DFT results

NiPdF6 in No. 148, spins up-down-up-down
functional: AM05
net magnetization: 0.0 μB/atom
observed: NiPdF6 (LiSbF6 type, R-3): saturation moment per atom 0.177 μB (4.2 K, magnetization vs 1/H)

AlFe3Ge2 in No. 191, spins ferromagnetic
functional: WC
net magnetization: 0.7 μB/atom

FePd2Ni in P2/m
functional: HSE06 hybrid DFT
net magnetization: 1.2 μB/atom

Mg4La2NdAg4 in Immm
functional: GGA-PBEsol
net magnetization: 0.4 μB/atom